- Cu in #225, pair of hydrogen and oxygen interstitials, 108-site supercell, H–O distance 2.64 Å, 2 shared host neighbors, H coordinated by 6 Cu and O by 6 Cu: r²SCAN (remark: not checked against measurements) binding energy Eb (positive values indicate an attractive interaction) 0.043 eV
- Al in Fm-3m, O-S pair (interstitial O and S off-centre on a vacant Al site), 108-site supercell: r²SCAN (remark: not checked against measurements; may include binding to the vacancy beside S) maximum binding energy among the configurations examined (attraction positive) 0.352 eV
- one Mo adatom on free-standing monolayer 1T-PtSe2 with one Pt vacancy: RPBE on r²SCAN+rVV10 geometries (remark: the same calculation in r2SCAN+rVV10 missed its lab check; a much deeper state that heals the lattice may be missing; a lower state that displaces an atom of the sheet isn't counted) binding strength at the deepest site, measured from the isolated atom (positive if bound) 5.45 eV, energy relative to an adatom on the pristine sheet at its deepest site -4.29 eV
- Na single atom on pristine 1H-phase TaS2 monolayer, free-standing: r²SCAN+rVV10 on rev-vdW-DF2 geometries (remark: this method missed its lab check; noisy, as this method makes the sheet falsely magnetic) binding strength at the deepest site, measured from the isolated atom (positive if bound) 3.09 eV, saddle-point energy for passing through, measured from the free-atom limit 3.04 eV